Crystal	Space group	Case	Method	Relative energy of the half-Heusler phase [meV per atom]
GaPtTi	P6₃/mmc, no. 194	-	r2SCAN	78
HPTh	P6₃/mmc, no. 194	type: half-Heusler	LDA	188
AsNaZn	P4/nmm, no. 129	-	r2SCAN	145
AsCdNa	Pnma, no. 62	-	r2SCAN	28